Task: estimate the r²SCAN result for a Ga atom (bonded to 5 O; 3.30 Å from the defect) at interstitial H (charge +1; as a hydroxyl; nearest metals Ga at 2.4 Å, Zn at 2.5 Å, In at 2.9 Å, Zn at 3.0 Å and Ga at 3.3 Å) in amorphous InGaZnO4 (cooled at 3 K/ps) (remark: not checked against measurements; a learned potential made the glass; without the cell's charged background, about 0.2 eV higher per unit of positive charge; with the core hole its sign may differ).
Answer: Ga 1s binding energy shift in the initial-state approximation, relative to the Ga mean in the pristine film -0.21 eV and ΔEB(Ga 1s, initial state) with respect to the same site in the defect-free cell 0.05 eV

Q: What does r²SCAN give for a Ga atom (bonded to 5 O; 3.89 Å from the defect) at an O vacancy holding one H (charge -1; as H on metal; the missing O was bonded to 1 In, 1 Ga and 1 Zn; nearest metals In at 1.9 Å, Ga at 2.0 Å, Zn at 2.4 Å, In at 2.5 Å and Ga at 3.0 Å) in amorphous In-Ga-Zn oxide (In:Ga:Zn = 3:2:1) (remark: not checked against measurements; a learned potential made the glass; it may ionize in a larger cell; metals trap two of the electrons, and in HSE06 such forms are almost never as stable as charge +1; includes a lasting rearrangement of the glass; without the cell's charged background, about 0.2 eV higher per unit of positive charge; with the core hole its sign may differ)?
A: The Ga 1s binding energy shift in the initial-state approximation, relative to the Ga mean in the pristine film is 0.41 eV and the ΔEB(Ga 1s, initial state) with respect to the same site in the defect-free cell is 0.24 eV.

Q: What does r²SCAN give for a Ga atom (bonded to 4 O; to 5 O without the defect; 2.36 Å from the defect) at an O vacancy (charge +2; the missing O was bonded to 2 Ga and 1 Zn; nearest metals Ga at 2.1 Å, Ga at 2.4 Å, Ga at 2.8 Å, Ga at 3.0 Å and Zn at 3.2 Å) in In-Ga-Zn oxide (amorphous, 1:4:1 metal atomic ratio) (remark: not checked against measurements; a learned potential made the glass; without the cell's charged background, about 0.2 eV higher per unit of positive charge; with the core hole its sign may differ)?
A: The Ga 1s binding energy shift in the initial-state approximation, relative to the Ga mean in the pristine film is 0.02 eV and the ΔEB(Ga 1s, initial state) with respect to the same site in the defect-free cell is 0.46 eV.

Task: estimate the r²SCAN result for a Ga atom (bonded to 4 O; 3.67 Å from the defect) at an O vacancy holding one H (charge +1; as H on metal; the missing O was bonded to 4 In; nearest metals In at 2.0 Å, In at 2.3 Å, In at 2.4 Å, In at 2.5 Å and In at 3.3 Å) in indium gallium oxide (amorphous, 2 In per 1 Ga) (remark: not checked against measurements; a learned potential made the glass; includes a lasting rearrangement of the glass; without the cell's charged background, about 0.2 eV higher per unit of positive charge; with the core hole its sign may differ).
Answer: Ga 1s binding energy shift in the initial-state approximation, relative to the Ga mean in the pristine film -0.18 eV and ΔEB(Ga 1s, initial state) with respect to the same site in the defect-free cell 0.03 eV

Task: estimate the r²SCAN result for a Ga atom (bonded to 4 O; 3.18 Å from the defect) at an O vacancy holding one H (charge +1; as H on metal; the missing O was bonded to 1 Ga and 3 Zn; nearest metals Ga at 1.8 Å, Zn at 2.1 Å, Zn at 2.6 Å, Zn at 2.8 Å and Ga at 3.2 Å) in gallium zinc oxide (amorphous, 1 Ga per 5 Zn) (remark: not checked against measurements; a learned potential made the glass; without the cell's charged background, about 0.2 eV higher per unit of positive charge; with the core hole its sign may differ).
Answer: Ga 1s binding energy shift in the initial-state approximation, relative to the Ga mean in the pristine film -0.03 eV and ΔEB(Ga 1s, initial state) with respect to the same site in the defect-free cell 0.27 eV

Q: What does r²SCAN give for a Ga atom (bonded to 4 O; 3.65 Å from the defect) at an O vacancy holding two H (charge 0; as two H on metals; the missing O was bonded to 1 Ga and 3 Zn; nearest metals Ga at 1.6 Å, Zn at 2.1 Å, Zn at 2.2 Å, Zn at 2.7 Å and Zn at 3.4 Å) in In-Ga-Zn oxide (amorphous, 1:3:6 metal atomic ratio) (remark: not checked against measurements; a learned potential made the glass; with the core hole its sign may differ)?
A: The Ga 1s binding energy shift in the initial-state approximation, relative to the Ga mean in the pristine film is 0.04 eV and the ΔEB(Ga 1s, initial state) with respect to the same site in the defect-free cell is -0.03 eV.

Task: estimate the r²SCAN result for a Ga atom (bonded to 5 O; 3.54 Å from the defect) at an O vacancy holding one H (charge -1; as H on metal; the missing O was bonded to 3 Ga; nearest metals Ga at 1.4 Å, Ga at 1.9 Å, Ga at 2.0 Å, Ga at 3.2 Å and Ga at 3.5 Å) in indium gallium oxide (amorphous, 1 In per 5 Ga) (remark: not checked against measurements; a learned potential made the glass; metals trap two of the electrons, and in HSE06 such forms are almost never as stable as charge +1; without the cell's charged background, about 0.2 eV higher per unit of positive charge; with the core hole its sign may differ).
Answer: Ga 1s binding energy shift in the initial-state approximation, relative to the Ga mean in the pristine film -0.10 eV and ΔEB(Ga 1s, initial state) with respect to the same site in the defect-free cell -0.07 eV

Task: estimate the r²SCAN result for a Ga atom (with a share of the trapped electrons; neighbours O at 1.87, 1.91 and 1.91 Å; nearest metal Ga at 2.52 Å; 2.47 Å from the defect) at interstitial H (charge -1; as a hydroxyl; nearest metals Zn at 2.3 Å, Ga at 2.5 Å, Ga at 3.1 Å, Zn at 3.4 Å and Ga at 3.4 Å) in amorphous Ga-Zn oxide (Ga:Zn = 2:1) (remark: not checked against measurements; a learned potential made the glass; metals trap two of the electrons; without the cell's charged background, about 0.2 eV higher per unit of positive charge; with the core hole its sign may differ).
Answer: Ga 1s binding energy shift in the initial-state approximation, relative to the Ga mean in the pristine film -0.27 eV and ΔEB(Ga 1s, initial state) with respect to the same site in the defect-free cell -0.05 eV

Q: What does r²SCAN give for a Ga atom (bonded to 4 O; to 5 O without the defect; 2.89 Å from the defect) at an O vacancy holding one H (charge +1; as H on metal; the missing O was bonded to 3 Ga; nearest metals Ga at 1.6 Å, Ga at 2.8 Å, Ga at 2.9 Å, In at 3.1 Å and Ga at 3.5 Å) in indium gallium oxide (amorphous, 1 In per 2 Ga) (remark: not checked against measurements; a learned potential made the glass; without the cell's charged background, about 0.2 eV higher per unit of positive charge; with the core hole its sign may differ)?
A: The Ga 1s binding energy shift in the initial-state approximation, relative to the Ga mean in the pristine film is 0.60 eV and the ΔEB(Ga 1s, initial state) with respect to the same site in the defect-free cell is 0.22 eV.

Q: What does r²SCAN give for a Ga atom (bonded to 4 O; 2.39 Å from the defect) at interstitial H (charge -1; as H on metal; nearest metals Ga at 1.5 Å, Ga at 2.4 Å, Ga at 2.6 Å, Ga at 3.0 Å and Ga at 3.1 Å) in gallium zinc oxide (amorphous, 5 Ga per 1 Zn) (remark: not checked against measurements; a learned potential made the glass; usually not the lowest form at this charge; without the cell's charged background, about 0.2 eV higher per unit of positive charge; with the core hole its sign may differ)?
A: The Ga 1s binding energy shift in the initial-state approximation, relative to the Ga mean in the pristine film is -0.21 eV and the ΔEB(Ga 1s, initial state) with respect to the same site in the defect-free cell is -0.24 eV.

Q: What does r²SCAN give for a Ga atom (bonded to 5 O; 3.83 Å from the defect) at interstitial H (charge -1; as H on metal; nearest metals Ga at 1.6 Å, Ga at 2.8 Å, Ga at 2.9 Å, Ga at 3.0 Å and Ga at 3.2 Å) in Ga2O3 in the amorphous phase (remark: not checked against measurements; a learned potential made the glass; usually not the lowest form at this charge; without the cell's charged background, about 0.2 eV higher per unit of positive charge; with the core hole its sign may differ)?
A: The Ga 1s binding energy shift in the initial-state approximation, relative to the Ga mean in the pristine film is 0.09 eV and the ΔEB(Ga 1s, initial state) with respect to the same site in the defect-free cell is -0.07 eV.

Task: estimate the r²SCAN result for a Ga atom (bonded to 4 O; 3.25 Å from the defect) at an O vacancy with one H 3.1 Å away (charge -1; as H on metal; the missing O was bonded to 1 Ga and 2 Zn; the metals nearest to the vacant site are Zn at 1.6 Å, Ga at 1.6 Å, Zn at 2.2 Å, Zn at 2.6 Å and In at 3.3 Å) in In-Ga-Zn oxide (amorphous, 2:1:1 metal atomic ratio) (remark: not checked against measurements; a learned potential made the glass; the structure isn't a minimum in HSE06; it may ionize in a larger cell; metals trap two of the electrons, and in HSE06 such forms are almost never as stable as charge +1; without the cell's charged background, about 0.2 eV higher per unit of positive charge; with the core hole its sign may differ).
Answer: Ga 1s binding energy shift in the initial-state approximation, relative to the Ga mean in the pristine film -0.18 eV and ΔEB(Ga 1s, initial state) with respect to the same site in the defect-free cell 0.06 eV